Computed values

compound	system	theory	remark	result
SiO2 with an amorphous structure	reaction Si-O + H2O → Si-OH + H-O of one molecule with one Si-O bond, reaction product at one 1.63 Å bond chosen for a low-energy saddle point, where the attacked Si had 4 O neighbours and the leaving O had 2 Si, its other bond lying at 117° to this one	r2SCAN+rVV10	a learned potential made the glass; the attacked bond doesn't fully break	Si(attacked)–O(leaving) distance 2.02 angstrom; Si–O distance (attacked atom to the molecule's O) 1.65 angstrom; distance between the attacking molecule's oxygen and the transferring hydrogen 2.14 angstrom; distance d(O–H) between the leaving and transferred atoms 0.98 angstrom
methyl-terminated OSG (SiCOH) with Me/Si ≈ 0.33 (Si30C10O55H30 cell)	reaction Si-O + H2 → Si-H + H-O of one molecule with one Si-O bond, pre-reaction complex at a representative 1.61 Å Si–O bond, attacked Si coordinated by 4 O, leaving O by 2 Si at 142° to that bond	r2SCAN+rVV10	the glass is a bond-switching model	Si(attacked)–O(leaving) distance 1.61 angstrom; distance between the attacked Si and the attacking H of the molecule 6.74 angstrom; H(attacking)–H(transferred) distance 0.75 angstrom; distance d(O–H) between the leaving and transferred atoms 6.53 angstrom
ZrSiO4 with an amorphous structure	reaction Si-O + H2O → Si-OH + H-O of one molecule with one Si-O bond, at one 1.62 Å bond picked for a low product, with the attacked Si bonded to 4 O, and the leaving O to 1 Si and 2 Zr at angles of 90° and 171° to the bond, in the product	r2SCAN+rVV10	a learned potential made the glass; other bonds change too; the attacked bond doesn't fully break	Si(attacked)–O(leaving) distance 1.72 angstrom; Si–O distance (attacked atom to the molecule's O) 1.86 angstrom; distance between the attacking molecule's oxygen and the transferring hydrogen 3.22 angstrom; distance d(O–H) between the leaving and transferred atoms 1.00 angstrom
amorphous MgSiO3	reaction Si-O + HF → Si-F + H-O of one molecule with one Si-O bond, at one 1.61 Å bond picked as typical, with the attacked Si bonded to 4 O, and the leaving O to 2 Si and 1 Mg at angles of 126° and 130° to the bond, in the product	r2SCAN+rVV10	a learned potential made the glass; other bonds change too; the attacked bond doesn't fully break	Si(attacked)–O(leaving) distance 1.80 angstrom; Si–F distance (attacked atom to the molecule's F) 1.67 angstrom; distance between the attacking molecule's fluorine and the transferring hydrogen 3.15 angstrom; distance d(O–H) between the leaving and transferred atoms 0.97 angstrom